Computed values

With r2SCAN, we obtain for La2CoNi3As4 (P-4m2) an average net Bader charge per La atom of 1.55 e, an average net Bader charge per Co atom of 0.06 e, an average net Bader charge per Ni atom of -0.15 e and an average net Bader charge per As atom of -0.68 e.
With r2SCAN, we obtain for monazite-type SmPO4 an average net Bader charge per Sm atom of 2.34 e, an average net Bader charge per P atom of 3.88 e and an average net Bader charge per O atom of -1.55 e.
Calculations on RaCuCmSe3 (Cmcm) with r2SCAN+rVV10 yield an average net Bader charge per Ra atom of 1.49 e, an average net Bader charge per Cu atom of 0.31 e, a mean net atomic charge of curium from Bader analysis of 1.74 e and an average net Bader charge per Se atom of -1.18 e.
With r2SCAN, we obtain for PdAu4In (C2/m) an average net Bader charge per Pd atom of -0.06 e, an average net Bader charge per Au atom of -0.22 e and an average net Bader charge per In atom of 0.95 e.
With r2SCAN, we obtain for CsK2RhO4 (I-42m) an average net Bader charge per Cs atom of 0.85 e, an average net Bader charge per K atom of 0.84 e, an average net Bader charge per Rh atom of 1.59 e and an average net Bader charge per O atom of -1.03 e.
With r2SCAN+rVV10, we obtain for Tl3RuBr7 (P1) an average net Bader charge per Tl atom of 0.70 e, an average net Bader charge per Ru atom of 1.07 e and an average net Bader charge per Br atom of -0.46 e.
Calculations on SnNb2F11 (Ibam) with r2SCAN yield an average net Bader charge per Sn atom of 1.79 e, an average net Bader charge per Nb atom of 2.97 e and an average net Bader charge per F atom of -0.70 e.
Calculations on TaPd3Au (C2/m) with r2SCAN yield an average net Bader charge per Ta atom of 1.65 e, an average net Bader charge per Pd atom of -0.38 e and an average net Bader charge per Au atom of -0.51 e.
With r2SCAN, we obtain for Ca2Ni12P7 (P-6) an average net Bader charge per Ca atom of 1.34 e, an average net Bader charge per Ni atom of 0.13 e and an average net Bader charge per P atom of -0.60 e.
Calculations on SrAu3Sb (Cmcm) with r2SCAN+rVV10 yield an average net Bader charge per Sr atom of 1.50 e, an average net Bader charge per Au atom of -0.55 e and an average net Bader charge per Sb atom of 0.16 e.
Calculations on YNiRhGe2 (I-4m2) with r2SCAN yield an average net Bader charge per Y atom of 1.75 e, an average net Bader charge per Ni atom of -0.20 e, an average net Bader charge per Rh atom of -0.80 e and an average net Bader charge per Ge atom of -0.38 e.
Calculations on W3MnB3 (Cmcm) with r2SCAN yield an average net Bader charge per W atom of 0.80 e, an average net Bader charge per Mn atom of 0.30 e and an average net Bader charge per B atom of -0.90 e.
With r2SCAN+U, we obtain for Ce3CmV4O16 (C222) an average net Bader charge per Ce atom of 2.25 e, a mean net atomic charge of curium from Bader analysis of 2.24 e, an average net Bader charge per V atom of 2.28 e and an average net Bader charge per O atom of -1.13 e.
With r2SCAN, we obtain for WNiRhPt3 (Cmcm) an average net Bader charge per W atom of 1.12 e, an average net Bader charge per Ni atom of 0.40 e, an average net Bader charge per Rh atom of -0.26 e and an average net Bader charge per Pt atom of -0.42 e.
With r2SCAN, we obtain for Lu4PuN5 (I4/mmm) an average net Bader charge per Lu atom of 1.92 e, an average net Bader charge per Pu atom of 1.76 e and an average net Bader charge per N atom of -1.89 e.
Calculations on BaPd2Sn2 (C2/m) with r2SCAN yield an average net Bader charge per Ba atom of 1.32 e, an average net Bader charge per Pd atom of -0.75 e and an average net Bader charge per Sn atom of 0.09 e.
With r2SCAN+U, we obtain for Ni3(SeO3)3·H2O (P-1) an average net Bader charge per Ni atom of 1.39 e, an average net Bader charge per H atom of 0.65 e, an average net Bader charge per Se atom of 2.05 e and an average net Bader charge per O atom of -1.16 e.
Calculations on ZrSCl3 (P2/c) with r2SCAN+rVV10 yield an average net Bader charge per Zr atom of 2.29 e, an average net Bader charge per S atom of -0.42 e and an average net Bader charge per Cl atom of -0.62 e.
Calculations on AgTaO(SeO3)2 (Cmcm) with r2SCAN+rVV10 yield an average net Bader charge per Ag atom of 0.75 e, an average net Bader charge per Ta atom of 3.07 e, an average net Bader charge per Se atom of 2.15 e and an average net Bader charge per O atom of -1.16 e.
With r2SCAN, we obtain for Sc3Mg2Pd4 (P-3m1) an average net Bader charge per Sc atom of 1.48 e, an average net Bader charge per Mg atom of 1.52 e and an average net Bader charge per Pd atom of -1.87 e.
With r2SCAN, we obtain for Ti6NbMn2 (C2/m) an average net Bader charge per Ti atom of 0.58 e, an average net Bader charge per Nb atom of -0.11 e and an average net Bader charge per Mn atom of -1.67 e.
With r2SCAN, we obtain for LaPd2P2 (I4/mmm) an average net Bader charge per La atom of 1.62 e, an average net Bader charge per Pd atom of -0.26 e and an average net Bader charge per P atom of -0.55 e.
Calculations on Pd5Pt3 (R-3m) with r2SCAN yield an average net Bader charge per Pd atom of 0.09 e and an average net Bader charge per Pt atom of -0.15 e.
With r2SCAN+rVV10, we obtain for Au2InBi2 (P63/mmc) an average net Bader charge per Au atom of -0.70 e, an average net Bader charge per In atom of 0.60 e and an average net Bader charge per Bi atom of 0.40 e.